Relaxed structures from a DFT study of an N vacancy near the interface of Si3N4 on the polar faces of Al0.25Ga0.75N

They can include metastable forms and reference structures, such as a clean host or a free molecule. Learned potentials proposed many of the starting structures, and made any amorphous part.

A reaction's end (Al20Ga55H23N145Si50, charge +1), relaxed in r2SCAN:
293
Lattice="11.4786 0 0 -0.4415 11.4701 0 -0.3003 -0.2072 23.7841" pbc="T T T"
H 7.214 10.357 0.004
N 10.184 1.224 0.468
N 0.021 6.648 0.527
N 9.168 4.423 0.679
N 6.982 1.996 0.787
N 3.821 2.725 0.832
N 0.736 3.536 0.839
N 6.073 5.036 0.762
N 2.104 8.907 0.835
N 10.546 9.723 0.763
N 4.291 11.087 0.775
N 1.623 0.429 0.949
N 8.245 7.376 0.862
N 5.209 8.053 0.895
N 3.08 5.815 0.974
N 7.443 10.441 0.985
Ga 8.734 2.514 1.231
Ga 10.076 7.902 1.201
Al 0.39 1.69 1.345
Ga 1.769 7.061 1.347
Al 9.223 10.996 1.276
Ga 6.517 0.295 1.418
Ga 3.35 0.903 1.426
Ga 5.675 3.201 1.389
Ga 10.939 4.887 1.385
Ga 7.818 5.58 1.427
Al 4.752 6.279 1.441
Al 0.82 10.2 1.394
Ga 2.566 4.096 1.453
Ga 6.953 8.653 1.507
Ga 3.878 9.343 1.49
N 10.018 7.919 3.159
N 9.2 10.973 3.2
N 0.348 1.767 3.264
N 8.785 2.544 3.252
N 10.965 4.883 3.328
N 0.842 10.074 3.312
N 6.508 0.222 3.366
N 3.48 0.957 3.376
N 5.654 3.33 3.351
N 2.572 4.053 3.404
N 7.822 5.56 3.356
N 4.817 6.334 3.365
N 1.698 7.108 3.396
N 6.911 8.637 3.42
N 3.865 9.321 3.421
Ga -0.124 6.71 3.8
Ga 1.676 0.447 3.902
Ga 10.085 1.263 3.927
Ga 6.992 2.027 3.919
Ga 9.201 4.308 3.949
Al 3.041 5.818 3.911
Ga 8.289 7.37 3.923
Ga 10.511 9.69 3.876
Ga 7.436 10.451 3.944
Ga 3.903 2.75 3.982
Ga 0.81 3.519 3.962
Al 6.086 5.061 3.962
Al 5.194 8.085 3.999
Al 2.111 8.854 3.998
Ga 4.33 11.147 4.025
H 10.914 7.107 5.407
N 6.149 5.029 5.849
N 3.08 5.798 5.84
N 10.51 9.724 5.841
N 1.71 0.415 5.881
N 10.098 1.249 5.884
N 7.003 1.963 5.894
N 3.919 2.727 5.926
N 0.827 3.453 5.915
N 9.319 4.337 5.908
N 8.271 7.38 5.871
N 5.172 8.125 5.882
N 2.136 8.791 5.907
N 7.411 10.464 5.902
N 4.365 11.115 5.978
H 0.561 5.974 6.385
Al 6.542 0.218 6.523
Ga 8.765 2.507 6.515
Ga 5.684 3.252 6.534
Ga 2.604 4.016 6.529
Ga 7.9 5.563 6.496
Ga 4.837 6.301 6.516
Ga 9.958 8.026 6.485
Ga 6.933 8.668 6.496
Al 3.887 9.361 6.525
Ga 9.181 10.962 6.536
Ga 3.459 0.948 6.564
Ga 0.405 1.67 6.56
Al 11.05 4.603 6.621
Al 1.909 7.035 6.575
Ga 0.823 10.119 6.551
N 6.542 0.208 8.426
N 7.842 5.542 8.426
N 1.762 7.085 8.419
N 10.129 7.878 8.394
N 6.953 8.618 8.437
N 3.928 9.318 8.409
N 3.428 0.987 8.525
N 0.427 1.675 8.53
N 8.766 2.492 8.452
N 5.642 3.275 8.49
N 2.624 3.989 8.489
N 11.001 4.744 8.468
N 4.847 6.303 8.474
N 0.853 10.171 8.516
N 9.216 10.902 8.484
Ga -0.018 6.577 9.015
Ga 8.32 7.346 9.005
Al 5.23 8.081 9.035
Ga 10.095 1.222 9.119
Ga 6.987 1.986 9.098
Al 3.914 2.738 9.111
Ga 9.194 4.293 9.055
Al 6.122 5.019 9.057
Ga 3.054 5.783 9.121
Ga 2.17 8.857 9.137
Ga 7.43 10.403 9.087
Ga 4.319 11.125 9.07
Al 1.728 0.433 9.177
Ga 0.873 3.476 9.172
Ga 10.569 9.684 9.184
N 6.141 4.992 10.946
N -0.009 6.634 10.933
N 8.359 7.376 10.906
N 5.219 8.078 10.916
N 3.914 2.752 11.007
N 9.2 4.303 10.964
N 7.436 10.404 11.043
N 4.272 11.039 11.006
N 1.692 0.438 11.094
N 10.075 1.285 11.057
N 7.048 1.972 11.063
N 2.979 5.826 11.051
N 2.191 8.798 11.088
N 0.831 3.477 11.153
N 10.564 9.74 11.193
Ga 10.976 4.857 11.533
Ga 6.471 0.161 11.597
Al 8.793 2.568 11.591
Ga 5.68 3.22 11.643
Ga 7.869 5.616 11.59
Ga 4.798 6.264 11.569
Ga 10.109 7.89 11.604
Ga 6.993 8.588 11.562
Al 3.941 9.26 11.619
Ga 3.481 0.955 11.72
Al 0.359 1.685 11.671
Al 1.679 7.06 11.679
Ga 2.619 4.041 11.803
Ga 9.134 11.015 11.764
Ga 0.951 10.105 11.88
H 0.227 1.474 13.244
H 3.696 1.107 13.292
N 6.101 0.011 13.426
N 8.951 2.941 13.39
N 6.987 8.278 13.445
N 10.802 5.199 13.452
N 8.084 5.77 13.498
N 5.02 6.106 13.46
N 1.4 7.146 13.545
N 10 7.816 13.492
N 4.065 8.69 13.558
N 5.586 3.138 13.732
N 2.963 4.275 13.665
N 9.031 -0.011 13.801
N 1.575 9.826 13.814
H 6.559 3.39 13.947
H -0.008 4.532 13.876
Si 9.155 4.563 13.938
Si 8.403 7.416 14.009
Si 5.497 7.617 14.048
H 4.267 9.623 13.957
Si -0.207 6.839 14.119
Si 4.566 4.654 14.222
H 0.452 2.645 14.302
Si 2.388 8.339 14.318
H 9.331 10.966 14.357
Si 5.622 1.343 14.462
Si 6.966 11.179 14.487
Si 8.85 1.718 14.571
N 0.557 3.389 15.003
Si 2.179 3.897 15.127
Si 0.9 10.604 15.109
N 7.274 1.38 15.152
N 1.533 0.806 15.376
N 10.674 10.649 15.53
N 9.209 4.32 15.605
N 3.378 2.739 15.713
N 8.47 7.86 15.712
N 4.667 0.466 15.773
N 10.104 1.836 15.772
N 5.694 7.655 15.757
N 6.594 10.175 15.79
N -0.378 6.793 15.868
Si 10.623 3.457 16.031
N 4.717 4.838 15.951
N 2.811 8.046 16.005
Si -0.093 0.808 16.138
Si 3.029 1.178 16.146
H 9.048 5.113 16.212
N 1.955 5.255 16.247
Si 7.041 8.588 16.299
Si 9.81 7.585 16.75
Si 4.375 7.93 16.749
N 1.287 10.021 16.748
Si 4.544 3.347 16.846
Si 5.273 10.864 16.781
H 6.434 2.073 16.935
Si 0.505 5.752 17.006
Si 3.447 5.396 17.056
Si -0.364 10.197 17.151
N 4.248 9.576 17.387
N 11.079 4.21 17.471
Si 2.512 9.167 17.453
N 5.704 2.371 17.588
H 6.812 6.044 17.69
N 2.596 1.353 17.793
N 10.301 8.917 17.793
N -0.141 0.315 17.863
N 9.4 6.433 17.94
N 6.855 0.122 18.034
N 4.056 6.705 17.954
N 7.086 8.768 18.011
N 3.495 4.007 18.058
H 2.035 0.617 18.195
N 0.609 6.749 18.442
H 8.751 2.141 18.491
Si 7.929 5.993 18.647
Si 7.373 10.361 18.737
Si 2.669 2.735 18.793
Si 10.064 3.888 18.909
Si 5.921 1.279 19.014
N 9.643 2.207 18.977
N 8.356 4.43 19.2
Si 10.569 6.513 19.222
N 2.108 8.853 19.191
Si 10.361 0.685 19.273
N 8.979 10.672 19.362
Si 10.111 9.299 19.496
Si 6.499 8.127 19.573
Si 4.274 6.282 19.677
N 4.978 -0.058 19.815
N 1.294 3.03 19.824
Si 1.607 7.272 19.792
N 10.931 4.982 19.935
N 3.803 2.31 19.987
N 5.425 4.908 20.024
N 2.565 5.863 20.132
N 7.498 6.864 20.1
N 4.892 7.927 20.129
N 6.397 2.481 20.238
N 9.903 7.772 20.169
N 6.637 9.757 20.174
Si 7.107 4.05 20.293
N 2.139 0.323 20.369
Si 1.715 10.068 20.436
Si 1.128 4.658 20.466
N -0.03 9.891 20.456
Si 4.891 3.375 20.612
Si 3.771 0.748 20.651
Si 4.781 9.74 20.657
Si 1.123 1.601 20.908
N 10.982 0.943 20.997
H -0.39 10.705 20.971
Si 8.694 7.381 21.314
N 0.707 7.376 21.415
H 0.166 8.241 21.372
N 3.136 9.88 21.534
Si 7.262 10.098 21.769
N 8.364 0.29 22.01
N 7.341 4.33 22.037
N 0.777 4.836 22.184
N 9.544 6.037 22.212
N 8.21 8.753 22.173
H 7.555 0.838 22.328
N 4.067 0.948 22.334
N 4.499 3.657 22.269
N 5.53 10.153 22.266
Si 9.799 1.271 22.358
N 1.657 2.3 22.4
N 10.101 3.05 22.374
H 5.465 6.155 22.393
Si -0.166 6.247 22.482
Si 8.952 4.416 22.68
Si 5.755 4.762 22.788
Si 4.044 10.832 22.806
Si 3.415 2.421 22.892
Si 0.362 3.359 22.892
H 10.219 9.539 23.522
H 7.842 7.309 23.636
H 1.884 8.677 23.596
H 4.927 7.905 23.658

A reaction's end (Al20Ga55H23N145Si50, charge +1), relaxed in HSE06:
293
Lattice="11.4786 0 0 -0.4415 11.4701 0 -0.3003 -0.2072 23.7841" pbc="T T T"
H 7.265 10.337 0.011
N 10.187 1.216 0.468
N 0.023 6.645 0.522
N 9.16 4.416 0.669
N 6.979 1.992 0.804
N 3.818 2.728 0.83
N 0.738 3.534 0.834
N 6.074 5.036 0.758
N 2.115 8.918 0.832
N 10.555 9.711 0.792
N 4.297 11.087 0.767
N 8.27 7.379 0.884
N 5.227 8.052 0.907
N 1.628 0.431 0.962
N 3.085 5.816 1.004
N 7.458 10.432 0.997
Ga 8.734 2.504 1.228
Ga 10.098 7.891 1.24
Al 0.391 1.688 1.346
Ga 1.776 7.074 1.333
Al 9.236 10.987 1.299
Ga 6.527 0.285 1.414
Ga 3.358 0.905 1.426
Ga 5.674 3.202 1.388
Ga 10.931 4.878 1.366
Ga 7.818 5.58 1.424
Al 4.761 6.28 1.448
Al 0.827 10.204 1.409
Ga 2.561 4.095 1.458
Ga 6.97 8.645 1.528
Ga 3.894 9.344 1.487
N 8.784 2.521 3.246
N 10.041 7.899 3.22
N 9.215 10.951 3.221
N 0.343 1.762 3.269
N 10.939 4.872 3.299
N 0.851 10.085 3.32
N 6.52 0.212 3.364
N 3.487 0.965 3.379
N 5.649 3.33 3.353
N 2.556 4.064 3.418
N 7.815 5.555 3.352
N 4.824 6.341 3.374
N 1.711 7.144 3.369
N 6.935 8.625 3.438
N 3.891 9.331 3.416
Ga -0.097 6.689 3.792
Ga 1.682 0.455 3.904
Ga 10.083 1.245 3.937
Ga 6.987 2.018 3.913
Ga 9.179 4.29 3.928
Al 3.045 5.845 3.892
Ga 10.533 9.676 3.917
Ga 3.896 2.761 3.988
Ga 0.781 3.51 3.954
Al 6.082 5.059 3.967
Ga 8.303 7.35 3.963
Al 5.213 8.091 4.01
Al 2.136 8.882 3.985
Ga 7.446 10.442 3.959
Ga 4.342 11.156 4.026
H 1.19 5.373 5.015
H 0.667 5.818 5.358
N 1.705 0.444 5.883
N 10.095 1.205 5.893
N 6.978 1.95 5.89
N 3.894 2.751 5.931
N 0.768 3.487 5.942
N 9.229 4.266 5.886
N 6.122 5.034 5.853
N 3.041 5.855 5.864
N 8.356 7.349 5.895
N 5.21 8.133 5.892
N 2.2 8.883 5.891
N 10.545 9.632 5.866
N 7.427 10.45 5.912
N 4.379 11.142 5.978
Al 6.555 0.208 6.529
Ga 8.738 2.449 6.514
Ga 5.672 3.253 6.535
Ga 2.582 4.036 6.545
Ga 7.88 5.56 6.495
Ga 4.828 6.32 6.524
Ga 10.211 7.781 6.459
Ga 7.005 8.64 6.502
Al 3.94 9.392 6.526
Ga 0.826 10.142 6.548
Ga 9.214 10.884 6.542
Ga 3.457 0.961 6.567
Ga 0.387 1.675 6.571
Al 10.899 4.571 6.609
Al 1.931 7.186 6.565
N 6.546 0.207 8.432
N 10.996 4.767 8.436
N 7.835 5.543 8.426
N 1.741 7.087 8.391
N 10.126 7.889 8.434
N 6.959 8.616 8.442
N 3.933 9.321 8.411
N 3.429 0.992 8.526
N 0.421 1.681 8.535
N 8.764 2.488 8.452
N 5.638 3.276 8.49
N 2.618 3.997 8.492
N 4.84 6.308 8.478
N 0.854 10.179 8.515
N 9.22 10.898 8.49
Ga -0.039 6.598 9.023
Ga 8.333 7.352 9.002
Al 5.238 8.084 9.035
Ga 10.09 1.215 9.119
Ga 6.983 1.986 9.1
Al 3.91 2.744 9.114
Ga 9.179 4.293 9.053
Al 6.117 5.022 9.06
Ga 3.046 5.794 9.112
Ga 2.168 8.87 9.133
Ga 7.435 10.398 9.089
Ga 4.322 11.129 9.073
Al 1.726 0.438 9.178
Ga 0.864 3.484 9.16
Ga 10.566 9.672 9.182
N 6.137 4.99 10.948
N -0.007 6.627 10.94
N 8.355 7.371 10.911
N 5.219 8.076 10.917
N 3.911 2.755 11.007
N 9.202 4.302 10.96
N 2.974 5.831 11.043
N 7.436 10.402 11.048
N 4.272 11.037 11.007
N 1.692 0.438 11.092
N 10.072 1.283 11.055
N 7.044 1.972 11.064
N 0.827 3.482 11.137
N 2.187 8.797 11.081
N 10.564 9.741 11.201
Ga 10.976 4.855 11.537
Ga 6.472 0.158 11.601
Al 8.792 2.566 11.588
Ga 5.676 3.22 11.642
Ga 7.867 5.616 11.588
Ga 4.795 6.264 11.567
Ga 10.105 7.888 11.603
Ga 6.994 8.584 11.564
Al 3.938 9.256 11.613
Ga 3.48 0.954 11.715
Al 0.358 1.69 11.657
Al 1.676 7.061 11.682
Ga 2.615 4.045 11.796
Ga 9.136 11.013 11.763
Ga 0.946 10.106 11.878
H 0.239 1.488 13.233
H 3.693 1.108 13.292
N 6.102 0.024 13.43
N 8.949 2.94 13.387
N 6.981 8.267 13.448
N 10.802 5.193 13.455
N 8.083 5.762 13.496
N 5.017 6.096 13.459
N 1.391 7.151 13.547
N 9.992 7.805 13.492
N 4.059 8.682 13.555
N 5.578 3.134 13.737
N 2.955 4.277 13.664
N 9.027 -0.002 13.808
N 1.573 9.826 13.813
H -0.014 4.528 13.884
Si 9.157 4.56 13.934
H 6.547 3.39 13.953
Si 8.397 7.405 14.009
Si 5.491 7.608 14.045
H 4.265 9.613 13.951
Si -0.214 6.835 14.118
Si 4.555 4.648 14.224
H 0.457 2.644 14.314
Si 2.383 8.342 14.317
H 9.325 10.978 14.364
Si 5.623 1.352 14.467
Si 6.963 11.191 14.493
Si 8.851 1.722 14.573
N 0.559 3.389 15.011
Si 2.178 3.905 15.131
Si 0.903 10.604 15.11
N 7.274 1.386 15.156
N 1.535 0.805 15.379
N 10.678 10.654 15.529
N 9.209 4.314 15.6
N 3.375 2.746 15.71
N 8.463 7.855 15.712
N 4.667 0.478 15.773
N 10.109 1.838 15.768
N 5.689 7.655 15.754
N 6.59 10.179 15.79
N -0.388 6.788 15.866
Si 10.622 3.459 16.03
N 4.703 4.839 15.952
N 2.809 8.048 16.005
Si -0.088 0.809 16.137
Si 3.03 1.185 16.145
H 9.043 5.103 16.208
N 1.945 5.256 16.254
Si 7.035 8.59 16.292
Si 9.805 7.583 16.748
Si 4.373 7.934 16.747
N 1.284 10.021 16.746
Si 4.534 3.35 16.848
Si 5.271 10.869 16.779
H 6.417 2.063 16.933
Si 0.49 5.752 17.007
Si 3.438 5.4 17.058
Si -0.365 10.199 17.148
Si 2.51 9.165 17.446
N 4.241 9.58 17.377
N 11.069 4.218 17.471
N 5.689 2.366 17.585
H 6.808 6.054 17.695
N 2.591 1.362 17.789
N 10.297 8.916 17.787
N -0.143 0.314 17.859
N 9.4 6.433 17.941
N 6.84 0.125 18.034
N 4.05 6.71 17.953
N 7.079 8.772 18.006
N 3.494 4.013 18.064
H 2.028 0.628 18.189
N 0.601 6.751 18.438
H 8.745 2.149 18.518
Si 7.928 5.998 18.648
Si 7.365 10.365 18.73
Si 2.67 2.737 18.796
Si 10.061 3.896 18.907
Si 5.903 1.285 19.012
N 9.649 2.214 18.975
N 8.354 4.436 19.202
Si 10.566 6.519 19.224
N 2.108 8.852 19.183
Si 10.361 0.688 19.269
N 8.974 10.677 19.351
Si 10.105 9.303 19.484
Si 6.495 8.13 19.566
Si 4.269 6.286 19.671
N 4.977 -0.058 19.814
N 1.298 3.037 19.825
Si 1.601 7.272 19.782
N 10.93 4.986 19.935
N 3.807 2.302 19.983
N 5.419 4.913 20.032
N 2.559 5.868 20.127
N 7.492 6.866 20.099
N 4.889 7.933 20.122
N 6.391 2.491 20.229
N 9.893 7.78 20.167
N 6.635 9.758 20.169
Si 7.098 4.062 20.29
N 2.134 0.325 20.36
N -0.029 9.894 20.439
Si 1.715 10.069 20.421
Si 1.127 4.666 20.463
Si 4.889 3.374 20.611
Si 3.767 0.74 20.653
Si 4.78 9.746 20.65
Si 1.124 1.606 20.902
N 10.984 0.942 20.996
H -0.387 10.707 20.952
Si 8.685 7.382 21.311
H 0.147 8.231 21.344
N 0.692 7.37 21.396
N 3.136 9.895 21.519
Si 7.259 10.095 21.764
N 8.37 0.281 22.015
N 7.337 4.332 22.032
N 0.772 4.836 22.182
N 9.536 6.035 22.208
N 8.196 8.746 22.177
H 7.559 0.835 22.306
N 4.059 0.948 22.333
N 4.497 3.652 22.267
N 5.528 10.155 22.256
Si 9.805 1.263 22.361
N 1.656 2.301 22.396
N 10.1 3.043 22.379
H 5.452 6.152 22.392
Si -0.177 6.243 22.47
Si 8.947 4.412 22.675
Si 5.751 4.759 22.781
Si 4.047 10.835 22.798
Si 3.411 2.421 22.889
Si 0.359 3.356 22.887
H 1.889 8.712 23.596
H 10.221 9.516 23.554
H 7.887 7.331 23.659
H 4.956 7.896 23.671

A reaction's end (Al20Ga55H23N145Si50, charge +1), relaxed in HSE06:
293
Lattice="11.4786 0 0 -0.4415 11.4701 0 -0.3003 -0.2072 23.7841" pbc="T T T"
H 7.235 10.355 0.006
N 10.185 1.225 0.468
N 0.019 6.648 0.522
N 9.168 4.424 0.676
N 6.984 1.995 0.809
N 3.822 2.724 0.829
N 0.738 3.537 0.837
N 6.073 5.036 0.759
N 2.103 8.909 0.844
N 10.547 9.723 0.775
N 4.293 11.083 0.769
N 8.249 7.379 0.866
N 5.211 8.053 0.904
N 1.625 0.428 0.965
N 3.079 5.816 0.998
N 7.447 10.438 0.989
Ga 8.737 2.515 1.233
Ga 10.078 7.902 1.208
Al 0.391 1.69 1.349
Al 9.226 10.997 1.285
Ga 6.52 0.291 1.419
Ga 3.355 0.903 1.426
Ga 5.675 3.204 1.389
Ga 10.94 4.887 1.379
Ga 7.817 5.582 1.424
Al 4.754 6.278 1.448
Ga 1.766 7.063 1.35
Al 0.82 10.201 1.409
Ga 2.566 4.093 1.455
Ga 6.955 8.651 1.513
Ga 3.878 9.342 1.493
N 10.019 7.917 3.168
N 9.2 10.972 3.208
N 0.348 1.768 3.268
N 8.788 2.544 3.255
N 10.964 4.884 3.325
N 0.842 10.073 3.323
N 6.509 0.22 3.368
N 3.484 0.958 3.377
N 5.654 3.331 3.352
N 2.571 4.051 3.406
N 7.824 5.56 3.355
N 4.821 6.334 3.37
N 1.696 7.109 3.399
N 6.913 8.637 3.425
N 3.867 9.322 3.424
Ga -0.124 6.707 3.801
Ga 1.68 0.449 3.9
Ga 10.087 1.263 3.929
Ga 6.993 2.027 3.916
Ga 9.202 4.309 3.949
Al 3.042 5.819 3.905
Ga 8.288 7.368 3.928
Ga 10.512 9.688 3.882
Ga 7.434 10.451 3.948
Ga 3.905 2.751 3.985
Ga 0.808 3.522 3.962
Al 6.088 5.06 3.965
Al 5.195 8.085 4.003
Al 2.114 8.853 4.002
Ga 4.332 11.147 4.028
H 10.919 7.1 5.418
N 3.081 5.797 5.839
N 10.51 9.722 5.845
N 1.712 0.416 5.881
N 10.098 1.248 5.886
N 7.003 1.963 5.894
N 3.918 2.727 5.928
N 0.825 3.453 5.915
N 9.318 4.335 5.909
N 6.151 5.027 5.851
N 8.271 7.379 5.875
N 5.173 8.124 5.885
N 2.138 8.791 5.911
N 7.412 10.463 5.906
N 4.366 11.115 5.98
H 0.565 5.969 6.389
Al 6.543 0.217 6.525
Ga 8.765 2.505 6.515
Ga 5.684 3.251 6.534
Ga 2.603 4.017 6.528
Ga 7.901 5.563 6.498
Ga 4.837 6.3 6.514
Ga 9.955 8.027 6.491
Ga 6.932 8.667 6.498
Al 3.89 9.36 6.526
Ga 9.181 10.962 6.538
Ga 3.459 0.948 6.566
Ga 0.406 1.669 6.559
Al 11.047 4.598 6.624
Al 1.916 7.036 6.576
Ga 0.824 10.121 6.55
N 6.543 0.208 8.428
N 7.843 5.541 8.428
N 1.763 7.083 8.419
N 10.128 7.877 8.397
N 6.954 8.618 8.44
N 3.929 9.317 8.411
N 3.429 0.985 8.525
N 0.427 1.674 8.528
N 8.766 2.491 8.453
N 5.643 3.274 8.489
N 2.624 3.99 8.487
N 11.001 4.742 8.469
N 4.846 6.302 8.473
N 0.852 10.169 8.515
N 9.215 10.901 8.486
Ga -0.018 6.575 9.014
Ga 8.318 7.344 9.008
Al 5.231 8.078 9.035
Ga 10.095 1.222 9.118
Ga 6.987 1.986 9.097
Al 3.914 2.739 9.111
Ga 9.193 4.29 9.055
Al 6.121 5.019 9.059
Ga 3.055 5.782 9.121
Ga 2.17 8.856 9.134
Ga 7.429 10.402 9.089
Ga 4.321 11.123 9.07
Al 1.727 0.432 9.175
Ga 0.875 3.473 9.17
Ga 10.569 9.684 9.186
N 6.14 4.989 10.947
N -0.011 6.631 10.933
N 8.357 7.373 10.909
N 5.22 8.073 10.917
N 3.914 2.751 11.006
N 9.201 4.302 10.965
N 7.436 10.401 11.046
N 4.275 11.034 11.005
N 1.692 0.434 11.09
N 10.075 1.283 11.054
N 7.047 1.97 11.062
N 0.832 3.477 11.147
N 2.978 5.825 11.051
N 2.189 8.796 11.086
N 10.562 9.738 11.194
Ga 10.978 4.853 11.532
Ga 6.472 0.159 11.6
Al 8.793 2.566 11.589
Ga 5.679 3.217 11.641
Ga 7.869 5.613 11.59
Ga 4.797 6.26 11.571
Ga 10.107 7.887 11.606
Ga 6.993 8.585 11.564
Al 3.938 9.254 11.614
Ga 3.481 0.951 11.712
Al 0.36 1.686 11.662
Al 1.677 7.059 11.679
Ga 2.619 4.04 11.802
Ga 9.135 11.015 11.763
Ga 0.95 10.104 11.878
H 0.237 1.473 13.236
H 3.689 1.103 13.29
N 6.104 0.025 13.431
N 8.952 2.939 13.388
N 6.984 8.267 13.447
N 10.806 5.193 13.453
N 8.087 5.763 13.496
N 5.023 6.095 13.461
N 1.393 7.15 13.545
N 9.994 7.806 13.492
N 4.062 8.681 13.556
N 5.582 3.133 13.738
N 2.96 4.276 13.667
N 9.03 -0.004 13.807
N 1.574 9.825 13.814
H -0.009 4.529 13.881
Si 9.161 4.56 13.933
H 6.552 3.388 13.952
Si 8.399 7.406 14.01
Si 5.494 7.607 14.046
H 4.267 9.611 13.952
Si -0.212 6.835 14.117
Si 4.559 4.647 14.226
H 0.461 2.643 14.315
Si 2.385 8.34 14.316
H 9.328 10.977 14.363
Si 5.627 1.352 14.469
Si 6.965 11.19 14.493
Si 8.855 1.722 14.573
N 0.562 3.389 15.01
Si 2.181 3.904 15.133
Si 0.905 10.604 15.111
N 7.278 1.385 15.158
N 1.538 0.805 15.38
N 10.681 10.655 15.529
N 9.213 4.315 15.598
N 3.378 2.746 15.713
N 8.466 7.855 15.713
N 4.67 0.478 15.773
N 10.113 1.838 15.769
N 5.692 7.655 15.755
N 6.592 10.179 15.79
N -0.385 6.788 15.866
Si 10.626 3.459 16.029
N 4.707 4.839 15.955
N 2.811 8.047 16.005
Si -0.085 0.809 16.138
Si 3.033 1.184 16.147
H 9.046 5.103 16.207
N 1.948 5.256 16.255
Si 7.037 8.59 16.293
Si 9.807 7.583 16.748
Si 4.375 7.934 16.747
N 1.287 10.021 16.746
Si 5.274 10.869 16.78
H 6.42 2.063 16.935
Si 4.537 3.35 16.85
Si 0.493 5.752 17.007
Si 3.441 5.399 17.059
Si -0.363 10.199 17.149
Si 2.512 9.164 17.446
N 4.244 9.579 17.377
N 11.072 4.217 17.47
N 5.692 2.366 17.587
H 6.811 6.054 17.695
N 2.594 1.362 17.791
N 10.3 8.917 17.787
N -0.14 0.314 17.86
N 9.402 6.432 17.941
N 6.843 0.125 18.034
N 4.053 6.71 17.953
N 7.081 8.773 18.007
N 3.497 4.013 18.065
H 2.033 0.626 18.192
N 0.604 6.752 18.438
H 8.747 2.15 18.519
Si 7.931 5.998 18.649
Si 7.367 10.366 18.73
Si 2.673 2.737 18.797
Si 10.064 3.896 18.907
Si 5.905 1.285 19.014
N 9.652 2.215 18.975
N 8.357 4.436 19.204
Si 10.569 6.519 19.224
N 2.11 8.852 19.184
Si 10.364 0.689 19.27
N 8.976 10.678 19.352
Si 10.108 9.303 19.484
Si 6.498 8.131 19.567
Si 4.272 6.287 19.673
N 4.979 -0.058 19.815
N 1.301 3.037 19.827
Si 1.604 7.272 19.783
N 10.934 4.986 19.934
N 3.811 2.301 19.983
N 5.422 4.914 20.033
N 2.562 5.868 20.127
N 7.495 6.867 20.099
N 4.892 7.933 20.122
N 6.395 2.491 20.23
N 9.897 7.78 20.166
N 6.636 9.76 20.17
Si 7.102 4.062 20.293
N 2.136 0.326 20.362
N -0.028 9.895 20.439
Si 1.717 10.069 20.422
Si 1.13 4.666 20.464
Si 4.892 3.374 20.611
Si 3.769 0.739 20.654
Si 4.782 9.746 20.651
Si 1.126 1.606 20.904
N 10.985 0.944 20.997
H -0.386 10.708 20.953
Si 8.689 7.383 21.31
H 0.149 8.231 21.344
N 0.695 7.371 21.397
N 3.139 9.894 21.52
Si 7.262 10.096 21.764
N 8.372 0.283 22.016
N 7.34 4.333 22.035
N 0.775 4.836 22.182
N 9.54 6.037 22.207
N 8.2 8.748 22.172
H 7.561 0.835 22.312
N 4.062 0.947 22.334
N 4.499 3.652 22.268
N 5.531 10.155 22.257
Si 9.805 1.268 22.362
N 1.657 2.302 22.399
N 10.101 3.047 22.379
H 5.453 6.152 22.393
Si -0.173 6.244 22.472
Si 8.951 4.416 22.68
Si 5.753 4.76 22.783
Si 4.047 10.833 22.799
Si 3.413 2.419 22.889
Si 0.36 3.358 22.89
H 10.225 9.544 23.537
H 7.852 7.32 23.641
H 1.875 8.688 23.608
H 4.93 7.896 23.669
